{"compound": "GaN", "system": "Ca_Ga–Fe_Ga, in its lowest form at each charge", "method": "HSEsol", "remark": "not checked against measurements", "min eig(P_ij), elastic dipole tensor, q = +1, E_F − E_VBM = 0 (positive for expansion) [eV]": 8.4, "intermediate principal value of the elastic dipole tensor (positive = expansive) for charge state +1, Fermi level at the VBM [eV]": 16.2, "largest principal value of the elastic dipole tensor in charge state +1 with the Fermi level at the VBM (positive for lattice expansion) [eV]": 17.5}
{"compound": "unmodified ZrO2(-111) in the monoclinic phase", "system": "ordered monolayer of the thiol C11H22S (R-SH → RS* + H*, R = undec-10-enyl, H* on a surface anion), 2.25 molecules per nm², 1 per cell", "method": "optB88-vdW on rev-vdW-DF2 geometries", "remark": "this kind of calculation missed its lab check; such changes were mostly too negative", "work function shift ΔΦ on coating (vacuum-level step, excluding band bending) [eV]": -0.66}
{"compound": "rhombohedral Sb2Te3", "space_group": "R-3m", "system": "Re_Sb center", "method": "HSE06", "remark": "an unsure finite-size correction; spin-orbit coupling matters here, and is left out; less sure for a partly filled d or f shell; a lower state may be missing; a charge may not be stable; this method missed its lab check", "(+1/0) defect level above the top of the valence band [eV]": 0.27, "donor ionization energy (+1/0) [eV]": 0.20}
{"compound": "uncovered Al(111) surface", "system": "reaction AlMe3 → AlMe2* + Me* (dissociative adsorption), 1.10 nm² cell", "method": "transition-state theory on rev-vdW-DF2//r2SCAN+rVV10", "remark": "r2SCAN+rVV10 missed its lab check on barriers", "log10 k_ads→TS (k in s⁻¹) at 400 °C": 11.2}
{"compound": "acetylacetone (enol) adsorbed on fluorinated bixbyite Y2O3(111), with 9.3 F per nm²", "system": "coverage 0.52 per nm², reacted: split into C5H7O2 (on Y) and H (on O), 1 O-H bond opened", "method": "RPBE-D3//r2SCAN+rVV10", "remark": "not checked against measurements; one of several forms of this termination; other products may be lower", "adsorption energy with surface reaction, referenced to the gas-phase molecule (exothermic negative) [eV]": -1.14}
{"compound": "hydroxylated (0001) slab of wurtzite ZnO (bridging OH: 5.6 nm⁻²)", "system": "O atom (in C2H5O; bonded to C, and to 3 Zn of the surface) of the adsorbed product of the step OH* + EtOH → OEt* + H2O, coverage 0.92 per nm²", "method": "r2SCAN ΔSCF on r2SCAN+rVV10 geometries", "remark": "the slab has an unscreened polarization field; the product may have lower forms", "screening component of the substrate-referenced oxygen 1s binding-energy shift [eV]": 0.65}
{"compound": "TaB2", "space_group": "P6/mmm", "system": "C trapped at a vacancy of Ta, C next to 3 B, host B displaced off the lattice sites, including the vacancy's formation, C taken from CH4 with release of H2, removed Ta referred to the pure element", "method": "r2SCAN", "remark": "not checked against measurements; the real crystal is probably full of vacancies, unlike this ideal one", "heat of solution without zero-point correction [eV]": 6.07, "ZPE-corrected solution energy [eV]": 5.54}
{"compound": "hydroxylated (101) face of α-cristobalite SiO2 with 4.9 OH nm⁻² present as single silanols", "system": "band of the rock of CH3 bonded to Si (the 3rd highest in wavenumber of 3 such; one mode per cell) at the reacting site before the step O-SiMe3* + ZnEt2 → O-ZnEt* + SiMe3Et (earlier: SiMe3(NMe2) binds at O-H and loses NMe2 as HNMe2), 1.6 nm² cell", "method": "PBEsol", "remark": "not checked against measurements; less sure, as it couples to atoms that were held", "surface-normal component of the infrared intensity per cell [km/mol]": 0.2}